First-principles data

At the HISS level, Co1 La1 O6 Po1(11-20) surface (P312) (10.4 Å film) shows a computed bandgap energy of 1.8 eV.
According to PBEsol+DMFT, a sheet of MnSnSe4 (C2/m) (2 layers) has a long-time d-shell moment in the paramagnet (maximum over sites) of 3.219 μ_B and a largest instantaneous d-electron local moment of 3.442 μ_B.
According to DFT-r2SCAN, C1 Fe1 N2(11-20) surface (P63/mmc) (7.6 Å film) (remark: not the ground state) has a surface energy γ of 0.6 J m⁻².
At the HSEsol level, Al1 Co1 F6(10-10) surface (R-3) (7.2 Å film) (remark: doubtful: this k-mesh is coarse for a metal) shows an EA of 7.7 eV.
At the DFT-PBEsol level, Al1 As5 B2 Ga2(11-20) surface (R3m) (3.7 Å film) (remark: doubtful: this method may have relaxed the cell to another structure than the given one) shows an ionisation energy of 5.4 eV.
According to PBEsol+D3(BJ), P substituting for Se in In3Se2 (R-3m) (1 in 14) has a DOS within ~0.4 eV of EF of 0.309 states/eV per atom.
At the DFT-HSE06 level, zinc-blende AlP (F-43m) shows a Voigt–Reuss–Hill shear modulus of 51.49 GPa, a modulus of elasticity (Hill average) of 130.0 GPa, a C11 of 138.2 GPa, a C12 of 67.64 GPa, a C44 of 66.35 GPa and a ν_VRH of 0.262.
At the revTPSS level, Al1 O4 V1 (F-43m) (remark: doubtful: it includes the strain energy of another functional's geometry) shows an enthalpy of formation of -2.5 eV per atom.
According to r²SCAN+SOC, Ga1 La1 Pd2(11-20) surface (R-3m) (6.6 Å film) has a DOS within ~0.2 eV of EF of 0.571 states/eV per atom.
According to optB88-vdW, a neutral W interstitial in Mo1 Se8 Ti1 W2 (Pmm2) (24-atom cell) (remark: doubtful: the cells may differ in a second way, such as a distortion that only some of them made, so their differences needn't come from the stated change) has a DOS within ~0.4 eV of EF of 0.401 states/eV per atom.
According to r²SCAN-L, Au4 Ca1 Pd1 Pt1 (I-4m2) has an enthalpy of formation of -0.4 eV per atom.
At the DFT-r2SCAN level, Sn incorporated on the Al sublattice in Al1 Ga4 In1 Sb6 (Pm) (1 in 4) (remark: doubtful) shows a substitutional energy of 0.9 eV.
According to MN15, Ir4Bi3AsS4 (R3) has a computed bandgap energy of 3.2 eV.
According to MACE-MPA-0 (machine-learned potential), a neutral vacant Ge site (site 2 of 10) in Ge5 Sn1 (P3m1) (48-atom cell, Sn-rich) has an E_form of 2.0 eV.
According to DFT-r2SCAN, the (110) surface of Sc5RhGa4 (P4/mmm) (4.7 Å film) (remark: doubtful) has a DOS within ~0.2 eV of EF of 0.991 states/eV per atom.
At the optB88-vdW level, Ag substituting for Fe (next to 8 Fe) in Fe9PtNi2 (P4/mmm) (1 in 18) shows a DOS within ~0.4 eV of EF of 1.358 states/eV per atom, a spin polarisation near the Fermi level of -14.18 % and a largest local magnetic moment (spin contribution) of 2.531 μ_B.